Simulation summary

HSE06 hybrid DFT run on CsTlNiSe2 [Imm2] finished: ΔH_f = -0.69 eV atom⁻¹
LAK run on YLu [P-6m2], periodic 3/3 multilayer finished: DOS near E_F (about ±0.4 eV) = 1.522 states/eV per atom
HSE06 hybrid DFT run on Mg2Cd2CoCu3 [P4mm], 1 + 1 superlattice finished: calculated band gap = 0.00 eV
MACE-MPA-0 (machine-learned potential) run on Ni3Pd3Sn2 [Pmm2], periodic 1/1 multilayer finished: bulk modulus B = 146 GPa